Computed values

BiSb3Se2Te4 (Cm), Sn dopant on a Sb site (Sn_Sb) (site 3 of 3), 1 in 9 by PBE+D3(BJ) (remark: doubtful) => net spin magnetisation per cell 0.485 μ_B, maximum spin magnetic moment on a single atom 0.049 μ_B
MoWTaN3 (R3), neutral antisite Mo on the Ta sublattice (Mo_Ta), 24-atom cell by PBEsol => electronic density of states near the Fermi level (within about 0.4 eV) 0.479 states/eV per atom
(010) ordered Sn0.5Si0.5O2 surface (Cmmm), 9.7 Å film by PBEsol => E_surf 1.35 J/m²
1T-tantalum diselenide, 2D sheet, 1 layer by LDA => electronic density of states near the Fermi level (within about 0.2 eV) 0.620 states/eV per atom
ordered In0.25Ga0.75Te0.5Se0.25S0.25 (Cm) by rev-vdW-DF2 => mixing energy relative to In4Te2SeS and Ga4Te2SeS in the Cm structure 34.63 meV atom⁻¹
Al2InScO6 (R3), Y dopant on a Sc site (Y_Sc), 1 in 4 by PBE => cell parameter a 5.180 angstrom, lattice parameter c 13.37 angstrom, average bond length at the dopant site (6 nearest neighbors) 2.289 angstrom, volume change per atom 0.623 %
aluminium niobate (AlNbO4) (Pnc2) by MACE-MPA-0+D3(BJ) (machine-learned potential) => lowest Γ-point phonon frequency excluding acoustic modes (imaginary reported as negative) 132.2 1/cm
GeSi5C5Sn (P3m1), B dopant on a C site (B_C) (site 2 of 5), 20% B by LDA => electronic density of states near the Fermi level (within about 0.4 eV) 0.164 states/eV per atom
GaScS3 (P3m1) by PBE+D3(BJ) => computed smallest direct gap 1.267 eV
Mg2GeSiO6 (R3), neutral Mg vacancy (site 1 of 2), 40-atom cell by LDA => net spin magnetisation per cell 2 μ_B, maximum spin magnetic moment on a single atom 0.286 μ_B
WGeSi (C2/m), In dopant on a Ge site (In_Ge), 1 in 12 by r2SCAN => electronic density of states near the Fermi level (within about 0.4 eV) 0.186 states/eV per atom
ordered Hf0.5Zr0.5Si, (001)-oriented slab, about 12 Å thick (on the ordered crystal's own axes), with Nb for the outermost Zr by r2SCAN => electronic density of states near the Fermi level (within about 0.2 eV) 0.454 states/eV per atom
YCl (R-3m) by LDA => ΔHf -1.67 eV/atom
(100) Sn5Li2 surface (P4/mbm), 15.3 Å film by PBE+D3(BJ) => work function 3.75 eV
HfMoN2 (P-6m2) by PBEsol => cell parameter a 2.975 angstrom, lattice parameter c 5.498 angstrom, mass density 11.92 g/cm^3, average nearest-neighbor distance 2.180 angstrom, shortest interatomic contact 2.159 angstrom
antifluorite magnesium germanide, P dopant on a Ge site (P_Ge), 1 in 8 by TPSS => computed energy separation between the highest filled and lowest empty states 0.000 eV